Simulation summary

## Se3W [P4/nmm]
DFT (r2SCAN) results
energy per atom referenced to the P4/ncc structure: 275.4 meV/atom

## O3W [Pm-3m]
revPBE results
remark: doubtful: it includes the strain energy of another functional's geometry
energy per atom referenced to the P4/ncc structure: 26.96 meV/atom